First-principles data

| Crystal | Symmetry | System | Theory | Remark | Result |
|---|---|---|---|---|---|
| ordered Zr0.5Ti0.5S2 | P2/m | atomically thin sheet, 1 layer | HSE06+D3 | - | IP 6.68 eV |
| Mg2Cd4S5Se | Cm | Mg_i^×, 36-atom cell | OFR2 | doubtful | theoretical largest gap near E_F 1.224 eV |